{"formula": "orthorhombic Li4Pt4ZnGa7", "sg": "Amm2", "case": "middle dopant pair", "xc": "DFT (PBEsol)", "shortest Zn···Zn pair distance d_min [angstrom]": 4.304}